Calculated properties

According to r2SCAN+rVV10, rock salt GaN with Yb on 4.17% of the cation sites (stress-free, one quasi-random Ga46Yb2N48 cell) (remark: not checked against measurements) has a lattice constant a of 4.240 Å.
At the r2SCAN level, zinc-blende-type Al0.83Sc0.17N alloyed with Gd at a cation fraction of 12.5% (stress-free, one quasi-random Al34Sc8Gd6N48 cell) (remark: not checked against measurements) shows a lattice constant a of 4.571 Å.